First-principles data

At the LDA level, TiTaFeNi (#216) shows a net magnetic moment of 0.0 μB per atom.
At the r2SCAN level, ordered Co3Al0.5Ga0.5 (#123) (+0.75% equibiaxial strain in (110)) shows a net magnetic moment of 1.2 μB per atom.
According to LDA, RbCrSe2 (#166) (spin-parallel state) has a net magnetic moment of 0.8 μB per atom.
At the PBEsol level, Hf2CrIr (#123) shows a net magnetic moment of 0.2 μB per atom.